SiClI2⁻ formation by electron attachment to gas-phase SiHClI2 with loss of a neutral hydrogen atom was studied in r²SCAN-D4//ωB97X-D3(BJ) (remark: not checked against measurements), where its thermochemical onset at 0 K equals 0.46 eV.
the gas-phase EI fragmentation pathway HfFCl2 + e⁻ → HfFCl + Cl⁺ + 2e⁻ was studied in PBE0-D3(BJ)//ωB97X-D3(BJ) (remark: not checked against measurements), where its thermochemical onset at 0 K equals 18.23 eV.
fragmentation of a free Cu(CO) molecule into CO⁺ + Cu⁻ by inelastic electron scattering was studied in PBE0-D3(BJ)//ωB97X-D3(BJ) (remark: not checked against measurements), where its thermochemical onset at 0 K equals 13.43 eV.
Within r²SCAN-D4//ωB97X-D3(BJ), the gas-phase dissociative ionization e⁻ + PtCp(OH) → PtCp⁺ + OH + 2 e⁻ (remark: not checked against measurements; a ground state's spin is unsure) is found to have a thermochemical onset at 0 K of 11.06 eV.
Within PBE0-D3(BJ)//ωB97X-D3(BJ), the gas-phase ion-pair formation e⁻ + SeMe(NHMe) → Se(NHMe)⁺ + CH3⁻ + e⁻ (remark: not checked against measurements) is found to have a thermochemical onset at 0 K of 10.46 eV.
Within r²SCAN-D4//ωB97X-D3(BJ), the fragmentation of gaseous SiCl2(OH)2 into SiCl2(OH) and OH⁻ upon electron capture (remark: not checked against measurements) is found to have a thermochemical onset at 0 K of 3.79 eV.
Within PBE0-D3(BJ)//ωB97X-D3(BJ), the polar dissociation of an isolated TaF2Cl3 molecule to TaFCl3⁺ and F⁻ by electron impact (remark: not checked against measurements) is found to have a thermochemical onset at 0 K of 9.45 eV.
Within r²SCAN-D4//ωB97X-D3(BJ), the gas-phase dissociative electron attachment e⁻ + HfCl4(SMe2) → HfCl3(SMe2)⁻ + Cl (remark: not checked against measurements; a ground state's spin is unsure) is found to have a thermochemical onset at 0 K of 4.46 eV.
Within PBE0-D3(BJ)//ωB97X-D3(BJ), the gas-phase dissociative ionization e⁻ + InH3(SMe2) → InH2(SMe2) + H⁺ + 2 e⁻ (remark: not checked against measurements) is found to have a thermochemical onset at 0 K of 16.64 eV.
the gas-phase dissociative ionization e⁻ + SiPhCl2 → SiPhCl⁺ + Cl + 2 e⁻ was studied in r²SCAN-D4//ωB97X-D3(BJ) (remark: not checked against measurements), where its thermochemical onset at 0 K equals 11.44 eV.
Within B2GP-PLYP-D3(BJ)//ωB97X-D3(BJ), the polar dissociation of an isolated InHFCl molecule to InHF⁺ and Cl⁻ by electron impact (remark: not checked against measurements) is found to have a thermochemical onset at 0 K of 8.04 eV.
the gas-phase dissociative electron attachment e⁻ + AlCl → Al⁻ + Cl was studied in B2GP-PLYP-D3(BJ)//ωB97X-D3(BJ) (remark: not checked against measurements), where its thermochemical onset at 0 K equals 4.85 eV.